Computed values

Compound	Space group	Functional	Remark	Formation energy per atom [eV atom⁻¹]	lab value
SrTe₂O₆	R3, rhombohedral	PBEsol	doubtful: it includes the strain energy of another functional's geometry	-1.3	-
Li₅CuO₄	C2/m, monoclinic	PBEsol	-	-1.6	-
Li₂MgHgBi₂	P-4m2, tetragonal	PBEsol	-	-0.3	-
Rb₄HCl₃	Cmmm, orthorhombic	r2SCAN+D3(BJ)-ATM	doubtful: it includes the strain energy of another functional's geometry	-1.8	-
TaGeAs	I4mm, tetragonal	TM	-	-0.4	-
In₃AsS₃	Cm, monoclinic	r2SCAN+SOC	doubtful: it includes the strain energy of another functional's geometry	-0.6	-
SrTiO₃	P2₁/m, monoclinic	r2SCAN	-	-3.4	SrTiO3 (Pm-3m): formation enthalpy -1672.4 kJ/mol (298 K)
ZrAuAl	P-6m2	GAM	-	-0.4	-
Zr₂VMn	R-3m, rhombohedral	PBEsol	-	0.1	-
Y₂Ir₂In	Immm, orthorhombic	PET-OMAD-S (machine-learned potential)	-	-0.7	-
CsKRbIrH₆	F-43m, cubic	MS1	-	-0.4	-
MnCo₅As	P4/mmm, tetragonal	r2SCAN	doubtful: it relaxed to a cell whose proportions differ from the given one's by over 8%	0.1	-